Computed values

PET-OMat-S (machine-learned potential) predicts that BaCa2Mg6Sb6 (space group P-31m) has a transverse speed of sound in a polycrystal of 2.434 km/s and an elastic Debye temperature of 257.4 K.
DFT-PBEsol predicts that Mn3Pt2 (space group P4/mmm) (remark: not the ground state; doubtful) has a transverse speed of sound in a polycrystal of 2.384 km/s and an elastic Debye temperature of 332.3 K.
DFT-PBEsol gives CaCuIrLa (space group Amm2) a transverse speed of sound in a polycrystal of 1.912 km/s and an elastic Debye temperature of 224.9 K.
DFT-PBEsol gives ordered AlP0.4As0.2Sb0.4 (space group R3m) a transverse speed of sound in a polycrystal of 3.191 km/s and an elastic Debye temperature of 365.6 K.
DFT-PBEsol gives Pb5SnTe6 (space group C2/m) a transverse speed of sound in a polycrystal of 1.861 km/s and an elastic Debye temperature of 191.5 K.
DFT-PBEsol gives Co2Ir (space group P-6m2) (remark: not the ground state) a transverse speed of sound in a polycrystal of 3.101 km/s and an elastic Debye temperature of 450.4 K.
PET-MAD-S 1.6 (machine-learned potential) gives ordered Hf0.5Zr2.5Rh2Cu (space group I4mm) a transverse speed of sound in a polycrystal of 1.435 km/s and an elastic Debye temperature of 186.7 K.
DFT-PBEsol predicts that Co3Mo2Pt (space group P-6m2) has a transverse speed of sound in a polycrystal of 2.737 km/s and an elastic Debye temperature of 390.8 K.
DFT-PBEsol gives Cl2O2Sr2Zn (space group C2/m) a transverse speed of sound in a polycrystal of 2.179 km/s and an elastic Debye temperature of 268.6 K.
DFT-PBEsol predicts that YZr3 (space group Pmm2) has a transverse speed of sound in a polycrystal of 2.559 km/s and an elastic Debye temperature of 293.9 K.
DFT-HSE06 predicts that NiPtTa6 (space group Pm-3) has a transverse speed of sound in a polycrystal of 2.573 km/s and an elastic Debye temperature of 334.2 K.
DFT-PBEsol gives Ba2HfOS3 (space group Immm) a transverse speed of sound in a polycrystal of 2.594 km/s and an elastic Debye temperature of 301.1 K.
DFT-r2SCAN predicts that Al2GaN3 (space group C222) has a transverse speed of sound in a polycrystal of 5.407 km/s and an elastic Debye temperature of 809.9 K.
DFT-PBEsol predicts that ZrCu2Ni2Ga (space group Imm2) has a transverse speed of sound in a polycrystal of 2.691 km/s and an elastic Debye temperature of 382.3 K.
DFT-PBEsol gives GaIn5P2Sb4 (space group Cm) a transverse speed of sound in a polycrystal of 2.113 km/s and an elastic Debye temperature of 225.2 K.
PET-OMAD-S (machine-learned potential) gives LuO7ScSi2 (space group C2) a transverse speed of sound in a polycrystal of 3.581 km/s and an elastic Debye temperature of 520.1 K.
DFT-HSE06 predicts that Pt2Ta (space group Immm) has a transverse speed of sound in a polycrystal of 2.397 km/s and an elastic Debye temperature of 319.2 K.
DFT-r2SCAN gives rubidium iodide (RbI) (space group P63/mmc) a transverse speed of sound in a polycrystal of 1.206 km/s and an elastic Debye temperature of 108.3 K. As measured, RbI (NaCl structure, Fm-3m) has a transverse speed of sound of 1.179 km/s (polycrystal, derived from elastic constants and density, VRH average). As measured, RbI (phase not stated) has a Debye temperature of 115 K (100 to 300 K, calorimetric, chosen to fit specific heat at 100-300 K).
DFT-PBEsol predicts that ordered Mg0.25Cd0.75Se0.5Te0.5 (space group Cmm2) has a transverse speed of sound in a polycrystal of 1.639 km/s and an elastic Debye temperature of 175.5 K.
SevenNet-l3i5 (machine-learned potential) predicts that ordered CdS0.25Te0.25Se0.5 (space group Pc) has a transverse speed of sound in a polycrystal of 1.581 km/s and an elastic Debye temperature of 169.9 K.
DFT-PBEsol gives ordered Ga0.4Al0.6As (space group Imm2) a transverse speed of sound in a polycrystal of 3.071 km/s and an elastic Debye temperature of 358.2 K.
DFT-PBEsol predicts that ordered AlAs0.5Sb0.5 (space group I-42d) has a transverse speed of sound in a polycrystal of 2.885 km/s and an elastic Debye temperature of 323.0 K.
DFT-PBEsol predicts that Zn2Ga2Sn2BiSb5 (space group C2) has a transverse speed of sound in a polycrystal of 1.929 km/s and an elastic Debye temperature of 204.5 K.
DFT-PBEsol predicts that ordered Cd0.25Zn0.75Te0.25S0.75 (space group Amm2) has a transverse speed of sound in a polycrystal of 2.228 km/s and an elastic Debye temperature of 262.9 K.